DFT results

r2SCAN gives GdBi3V4O16 in C222 a Nv at 300 K of 1.5e+20 per cm³, a valence-band separation Ev1 − Ev2 within the VBM spin channel of 0.08 eV and an energy separation between the spin-up and spin-down valence-band maxima of 0.01 eV.

r2SCAN+U predicts that Mn3SnO8 in P63mc, hexagonal has a Nv at 300 K of 4.8e+20 per cm³, a valence-band separation Ev1 − Ev2 within the VBM spin channel of 0.00 eV and an energy separation between the spin-up and spin-down valence-band maxima of 0.17 eV.

r2SCAN+U predicts that BaMnWO6 in P312, trigonal has a Nv at 300 K of 1.2e+20 per cm³, a valence-band separation Ev1 − Ev2 within the VBM spin channel of 0.27 eV and an energy separation between the spin-up and spin-down valence-band maxima of 0.15 eV.

r2SCAN+U predicts that CrTi2V3(PO4)6 in P1, triclinic has a Nv at 300 K of 1e+21 per cm³, a valence-band separation Ev1 − Ev2 within the VBM spin channel of 0.07 eV and an energy separation between the spin-up and spin-down valence-band maxima of 0.06 eV.

r2SCAN+U+rVV10 predicts that RbCrBr3 in P-1, triclinic has a Nv at 300 K of 4.1e+20 per cm³, a valence-band separation Ev1 − Ev2 within the VBM spin channel of 1.01 eV and an energy separation between the spin-up and spin-down valence-band maxima of 0.02 eV.

r2SCAN+U+rVV10 gives V2OF7 in Pc, monoclinic a Nv at 300 K of 1.7e+21 per cm³, a valence-band separation Ev1 − Ev2 within the VBM spin channel of 0.00 eV and an energy separation between the spin-up and spin-down valence-band maxima of 2.14 eV.

r2SCAN+U+rVV10 gives MoSe2Cl12 in Fdd2, orthorhombic a Nv at 300 K of 3.7e+20 per cm³, a valence-band separation Ev1 − Ev2 within the VBM spin channel of 0.00 eV and an energy separation between the spin-up and spin-down valence-band maxima of 0.72 eV.

r2SCAN predicts that Na5PuO6 in C2/m has a Nv at 300 K of 2.9e+20 per cm³, a valence-band separation Ev1 − Ev2 within the VBM spin channel of 0.07 eV and an energy separation between the spin-up and spin-down valence-band maxima of 0.13 eV.

r2SCAN+rVV10 predicts that CsZnPuSe3 in Cmcm, orthorhombic has a Nv at 300 K of 4.6e+19 per cm³, a valence-band separation Ev1 − Ev2 within the VBM spin channel of 0.10 eV and an energy separation between the spin-up and spin-down valence-band maxima of 1.29 eV.

r2SCAN gives Cs2AgF4 in Cmce a Nv at 300 K of 5.9e+19 per cm³, a valence-band separation Ev1 − Ev2 within the VBM spin channel of 0.25 eV and an energy separation between the spin-up and spin-down valence-band maxima of 0.50 eV.

r2SCAN+U gives CaNi2O4 in I41/amd, tetragonal a Nv at 300 K of 2.5e+19 per cm³, a valence-band separation Ev1 − Ev2 within the VBM spin channel of 0.22 eV and an energy separation between the spin-up and spin-down valence-band maxima of 0.69 eV.

r2SCAN+U gives Mo2O2(PO4)(P2O7) in Cc, monoclinic a Nv at 300 K of 5.4e+20 per cm³, a valence-band separation Ev1 − Ev2 within the VBM spin channel of 0.00 eV and an energy separation between the spin-up and spin-down valence-band maxima of 1.05 eV.

r2SCAN+U+rVV10 predicts that RbMnVI6 in C2, monoclinic has a Nv at 300 K of 8.3e+19 per cm³, a valence-band separation Ev1 − Ev2 within the VBM spin channel of 0.03 eV and an energy separation between the spin-up and spin-down valence-band maxima of 0.41 eV.

r2SCAN+rVV10 predicts that Eu2AtBr3 in P63mc, hexagonal has a Nv at 300 K of 1e+21 per cm³, a valence-band separation Ev1 − Ev2 within the VBM spin channel of 0.00 eV and an energy separation between the spin-up and spin-down valence-band maxima of 2.46 eV.

r2SCAN+U gives LiInUCl6 in P-31c, trigonal a Nv at 300 K of 1.8e+19 per cm³, a valence-band separation Ev1 − Ev2 within the VBM spin channel of 0.06 eV and an energy separation between the spin-up and spin-down valence-band maxima of 0.33 eV.

r2SCAN+U predicts that BaFeH2P3O11 in P1, triclinic has a Nv at 300 K of 3.8e+20 per cm³, a valence-band separation Ev1 − Ev2 within the VBM spin channel of 0.11 eV and an energy separation between the spin-up and spin-down valence-band maxima of 0.11 eV.

r2SCAN predicts that CsKTcO4 in P21/m, monoclinic has a Nv at 300 K of 7.5e+20 per cm³ and a valence-band separation Ev1 − Ev2 within the VBM spin channel of 0.00 eV.

r2SCAN predicts that BaSrAmSbO6 in P-1, triclinic has a Nv at 300 K of 7.9e+19 per cm³, a valence-band separation Ev1 − Ev2 within the VBM spin channel of 0.02 eV and an energy separation between the spin-up and spin-down valence-band maxima of 2.58 eV.

r2SCAN+U+rVV10 gives V(NH3)3F3 in P21/c a Nv at 300 K of 5.8e+20 per cm³, a valence-band separation Ev1 − Ev2 within the VBM spin channel of 0.00 eV and an energy separation between the spin-up and spin-down valence-band maxima of 2.57 eV.

r2SCAN+U predicts that Co6OF11 in C2 has a Nv at 300 K of 2e+21 per cm³, a valence-band separation Ev1 − Ev2 within the VBM spin channel of 0.00 eV and an energy separation between the spin-up and spin-down valence-band maxima of 0.03 eV.

r2SCAN predicts that Sc3CrS6 in R-3, rhombohedral has a Nv at 300 K of 1.3e+19 per cm³, a valence-band separation Ev1 − Ev2 within the VBM spin channel of 0.09 eV and an energy separation between the spin-up and spin-down valence-band maxima of 0.02 eV.

r2SCAN+U gives Rb2MnO4 in Pnma, orthorhombic a Nv at 300 K of 2e+20 per cm³, a valence-band separation Ev1 − Ev2 within the VBM spin channel of 0.00 eV and an energy separation between the spin-up and spin-down valence-band maxima of 1.57 eV.

r2SCAN+rVV10 gives (NH4)2CdNi(SCN)6 in P21/c, monoclinic a Nv at 300 K of 6.4e+19 per cm³, a valence-band separation Ev1 − Ev2 within the VBM spin channel of 0.00 eV and an energy separation between the spin-up and spin-down valence-band maxima of 0.13 eV.

r2SCAN predicts that Ag3(AsF6)F6 in P-1, triclinic has a Nv at 300 K of 2.4e+20 per cm³, a valence-band separation Ev1 − Ev2 within the VBM spin channel of 0.56 eV and an energy separation between the spin-up and spin-down valence-band maxima of 0.10 eV.